Calculated properties

According to PBEsol, Co2Pt2CuNi (space group Pmn21) (2 + 2 superlattice) has a net spin moment of 0.83 Bohr magnetons per atom. According to PBEsol, Fe2MnCoPd2Ni2 (space group Pmmm) (1 + 1 superlattice) has a net spin moment of 1.53 Bohr magnetons per atom. According to r²SCAN+rVV10, trigonal SnVSe2S2 (space group P3m1, trigonal) (2 + 2 superlattice) has a net spin moment of 0.17 Bohr magnetons per atom. According to r²SCAN+rVV10, orthorhombic NiPdCoMn (space group Pmmm, orthorhombic) has a net spin moment of 1.65 Bohr magnetons per atom. According to r2SCAN, monoclinic NiCoFe2B4 (space group Pm, monoclinic) (1 + 1 superlattice) (remark: doubtful) has a net spin moment of 0.29 Bohr magnetons per atom. According to LDA, a 2D sheet of Bi2MnTe4 has a net spin moment of 0.71 Bohr magnetons per atom. According to LDA, rutile VO2 (space group P42/mnm) has a net spin moment of 0.32 Bohr magnetons per atom. According to SCAN, orthorhombic VNbO4 (space group Cmmm, orthorhombic) (1 + 1 superlattice) has a net spin moment of 0.32 Bohr magnetons per atom.